{"compound": "MgSiO3 in the amorphous state", "system": "reaction Si-O + HF → Si-F + H-O of one molecule with one Si-O bond, at one 1.64 Å bond picked for a low transition state, with the attacked Si bonded to 4 O, and the leaving O to 1 Si and 2 Mg at angles of 125° and 141° to the bond", "method": "r2SCAN+rVV10", "remark": "this method missed its lab check on reaction energies; a learned potential made the glass; other bonds change too; the search is unsure in glasses with a metal; the molecule splits at another bond first", "Gibbs free energy of reaction at 25 °C with each gas at 1 bar [eV]": -0.56, "Gibbs free energy of reaction at 400 °C with each gas at 1 bar [eV]": 0.01, "Gibbs free energy of reaction at 900 °C with each gas at 1 bar [eV]": 0.75}
{"compound": "chlorine-terminated Ge(110) surface", "system": "reaction GeH4(g) + Cl* → GeH3* + HCl(g) (exchange with a surface group; the two bonds swap partners) at a surface Ge atom, 1.36 nm² cell", "method": "ωB97M-V//r2SCAN+rVV10 with a CCSD(T) cluster correction", "remark": "not checked against measurements; a state may be no true minimum; includes a rearrangement after desorption; includes the strain of a crowded layer", "desorption energy of the gaseous product [eV]": -2.18}
{"compound": "a free-standing (100) film of 6 cation layers cut from polar orthorhombic (Pca21) HfO2", "system": "polar axis c, 2×1 cell, bare", "method": "r2SCAN+rVV10", "remark": "not checked against measurements; the k-mesh can miss a band edge", "electron affinity from the bulk CBM, averaged over both surfaces [eV]": 3.04}
{"compound": "baddeleyite (O2Zr)", "system": "Cr(Zr) center, net spin 0 μB at charge +2 and 1 μB at charge +1", "method": "DD-r2SCAN", "remark": "the same atoms are lower as another defect; the spin is unsure; the host itself traps this carrier about as well", "double donor level (+/2+) above Ev [eV]": 0.64, "double donor level (+/2+) below Ec [eV]": 5.37}
{"compound": "In-Ga-Zn oxide (amorphous, 1:1:2 metal atomic ratio)", "system": "Zn atom (neighbours O at 1.88, 1.93 and 2.26 Å; H at 1.67 and 1.69 Å; nearest metal Ga at 2.78 Å; 1.67 Å from the defect) at an O vacancy holding two H (charge +1; as two H on metals; the missing O was bonded to 1 In and 3 Zn; nearest metals Zn at 1.8 Å, Zn at 2.1 Å, In at 2.1 Å, Zn at 2.6 Å and Zn at 3.5 Å)", "method": "LAK on r2SCAN geometries", "remark": "a learned potential made the glass; the isotropic part lacks core polarization; this form is never the stable one in HSE06", "a_iso(⁶⁷Zn) [MHz]": -58.0, "smallest-magnitude principal component of the zinc-67 hyperfine interaction [MHz]": -44.3, "principal ⁶⁷Zn hyperfine coupling constant of intermediate magnitude [MHz]": -51.1, "largest-magnitude principal value of the ⁶⁷Zn hyperfine tensor [MHz]": -78.6}
{"compound": "clean TiN(100)", "system": "(benzene)(1,3-cyclohexadiene)ruthenium adsorbed on a full inhibitor layer of aniline (bound by aniline → C6H6N* + ½ H2; 4.5 per nm²), 1.78 nm² cell", "method": "r2SCAN+rVV10", "remark": "not checked against measurements", "adsorption energy for molecular (undissociated) adsorption, negative if favorable [eV]": -0.58}
{"compound": "ZrO2-on-SiO2 dielectric stack on the (001) surface of silicon", "system": "mean line of the regular Si atoms inside the amorphous SiO2 on the channel's upper face in a stack", "method": "r2SCAN ΔSCF on HSE06 geometries", "remark": "one small model of the interface; the frozen core made Si's shifts 12% too large in test molecules; includes this model's interface dipole", "Si 2p XPS peak shift towards higher binding energy from the average position inside the elemental silicon [eV]": 3.80}
{"compound": "reaction of the OH⁻ anion with Si(GeH3)F2–GeH3 (model compound for SiGe) that cleaves the Si–Ge linkage in water", "system": "3 further explicit waters, etchant at 1 mol/L, an alternative to the lowest path found, associative path", "method": "LC-ωPBE-D3(BJ)/SMD//B3LYP-D4", "remark": "this method missed its lab check; rough, as a constrained structure stands in for a saddle; ωB97M-V's barriers for Ge and SiGe are far above those from measured etch rates", "Gibbs energy of activation at 25 °C taken as the largest increase from the reactants or any preceding minimum [kJ mol⁻¹]": 46.6}
{"compound": "bixbyite In2O3", "system": "Co(i) center, in the growth that favours it most, with chemical potentials relative to the elements of 0 eV for Co", "method": "r2SCAN with HSE06 band edges", "remark": "a lower state may be missing; an unsure finite-size correction; not checked against measurements", "formation energy at the VBM for charge state +4 [eV]": -3.62, "formation energy at the VBM for charge state +3 [eV]": -3.53}
{"compound": "cyclo[CCH(O)CHCHCHCH] adsorbed on Ir(211)", "method": "optB88-vdW//rev-vdW-DF2", "remark": "the same calculation in rev-vdW-DF2 missed its lab check", "reaction energy to form it from the gases H2O, CH4 and H2 [eV]": 5.86}
{"compound": "In-Ga-Zn oxide (amorphous, 3:1:2 metal atomic ratio)", "system": "In atom (bonded to 5 O at 2.01 to 2.27 Å), defect-free, quenched sample 5", "method": "HSE06 on r2SCAN geometries", "remark": "such values missed their lab check, which had only other elements; a learned potential made the glass", "¹¹⁵In quadrupolar coupling constant C_Q [MHz]": -284}
{"compound": "gaseous Mg(iPr-amd)⁻", "system": "singlet, anion of: (N,N'-diisopropylacetamidinato)magnesium", "method": "ωB97X-D3(BJ)", "stockholder (Hirshfeld) charge on Mg [e]": -0.38, "Hirshfeld charge on the N,N'-diisopropylacetamidinato ligand [e]": -0.62}
{"compound": "single F-for-O substitution in an amorphous oxide with cation composition In:Ga:Zn = 1:3:6", "system": "at an O site originally bonded to Ga at 1.83 Å, Zn at 2.04 Å, In at 2.13 Å", "method": "HSE06", "remark": "a learned potential made the glass; not checked against measurements; one site in one model", "transition level (-/+) below Ec [eV]": -0.44}
{"compound": "the fourth transition state in the aqueous cleavage of the Si-O bond of Si(NH2)2(OH)-OSiH3 (a cluster model of silicon oxynitride) by HF", "system": "3 further explicit waters, etchant at 1 mol/L, associative path; at this point: Si-F forms", "method": "ωB97M-V/SMD//B3LYP-D4", "Wiberg bond index of the Si–O bond to the leaving group": 0.67, "IAO partial charge of the central Si [e]": 1.85, "IAO charge on the leaving O [e]": -1.02, "Wiberg index of the developing Si···F bond": 0.12}
{"compound": "GaInO4Zn", "space_group": "P2/m, no. 10", "system": "Li(Zn) center, Ga and Zn ordered in rows, charge +1, spin 1, about C1 symmetry, nucleus: Ga with 4 O at 1.84 to 1.87 Å, 2.66 Å from the atom with the most spin", "method": "DD-PBE0 on HSE06 geometries", "nuclear quadrupole coupling constant (NQCC) of gallium-69 [MHz]": 8.29, "site spin magnetisation (Voronoi-cell integration) [electrons]": -0.004}
{"compound": "bare Ru(0001) slab", "system": "tetrakis(tert-butoxo)hafnium adsorbed on a full inhibitor layer of bis(dimethylamino)dimethylsilane (bound by SiMe2(NMe2)2 → SiC6H17N2* + ½ H2; 1.9 per nm²), less one molecule per cell,, 1.57 nm² cell", "method": "r2SCAN+rVV10", "minimum interatomic distance between H of the adsorbed molecule and Ru of the substrate surface [Å]": 2.71, "vertical position of the precursor's Hf atom relative to the topmost non-hydrogen atom of the unperturbed layer, positive above [Å]": 2.0, "sum of the Bader net atomic charges over the adsorbed molecule [e]": -0.11}